According to DFT-PBE, CeTiGe (P4/nmm) has a largest atomic moment of 0.73 μB, a magnetisation of 0.12 T and a size of the spin polarisation at Fermi level of 49 %.
At the r²SCAN+rVV10 level, NbSBr (I-4m2) shows a largest atomic moment of 0.29 μB, a magnetisation of 0.00 T and a lead of parallel spins over the best other order of -2 meV per magnetic atom.
According to r²SCAN+rVV10, BiFeO₃ (Pcca) has a largest atomic moment of 3.60 μB, a magnetisation of 0.00 T and a lead of parallel spins over the best other order of -249.3 meV per magnetic atom. When BiFeO3 (R3c) is measured, the ordered moment is 3.75 μB (for Fe) and the saturation magnetisation is 0.0013 T (298 K, approximate, epitaxial film of an antiferromagnet).
According to DFT-HSE06, Ba₆Mn₂PdTe₃O₁₈ (P-3m1) has a largest atomic moment of 4.24 μB and a magnetisation of 0.00 T.
At the r²SCAN+U level, MnFeRe2O8 (P-1) shows a largest atomic moment of 4.04 μB, a magnetisation of 0.00 T and a lead of parallel spins over the best other order of -26 meV per magnetic atom.
At the r²SCAN+U level, LiV₂O₄ spinel shows a largest atomic moment of 1.21 μB, a magnetisation of 0.50 T and a size of the spin polarisation at Fermi level of 100 %.
According to r²SCAN+U, LiGaCrVO₇ (P1) (remark: the magnetic order is undecided) has a largest atomic moment of 0.83 μB, a magnetisation of 0.09 T and a lead of parallel spins over the best other order of -0.2 meV per magnetic atom.
At the DFT-r2SCAN level, CuCo(CN)2 (Cc) shows a largest atomic moment of 1.75 μB, a magnetisation of 0.00 T and a lead of parallel spins over the best other order of -10.1 meV per magnetic atom.
According to r²SCAN+rVV10, Mg₉Cr₂Sb₂Se₇ (I4/mmm) has a largest atomic moment of 3.44 μB, a magnetisation of 0.00 T, a size of the spin polarisation at Fermi level of 0.0 % and a lead of parallel spins over the best other order of -383 meV per magnetic atom.
According to DFT-r2SCAN, Gd₂Co₃Be (R-3m) has a largest atomic moment of 7.30 μB, a magnetisation of 1.36 T and a size of the spin polarisation at Fermi level of 2 %.
At the r²SCAN+U level, FeZrCl₆ (P-31c) (remark: the magnetic order is undecided) shows a largest atomic moment of 3.62 μB, a magnetisation of 0.00 T and a lead of parallel spins over the best other order of 0.0 meV per magnetic atom.
According to r²SCAN+rVV10, GdOI (P4/nmm) has a largest atomic moment of 6.85 μB, a magnetisation of 0.00 T and a lead of parallel spins over the best other order of -5 meV per magnetic atom.
According to r²SCAN+rVV10, Rb9Mn2Te4Cl5 (I4/mmm) has a largest atomic moment of 4.29 μB, a magnetisation of 0.00 T and a lead of parallel spins over the best other order of -127 meV per magnetic atom.
At the DFT-r2SCAN level, EuPtBi (P63/mmc) shows a largest atomic moment of 6.75 μB, a magnetisation of 0.95 T, a size of the spin polarisation at Fermi level of 45 % and a lead of parallel spins over the best other order of 3 meV per magnetic atom.
According to r²SCAN+rVV10, V₂BrCl₃ (Pmmn) has a largest atomic moment of 2.38 μB, a magnetisation of 0.00 T and a lead of parallel spins over the best other order of -114.9 meV per magnetic atom.
According to DFT-r2SCAN, Cu₂Mn₃O₈ (C2/m) has a largest atomic moment of 2.50 μB, a magnetisation of 0.00 T and a lead of parallel spins over the best other order of -2 meV per magnetic atom.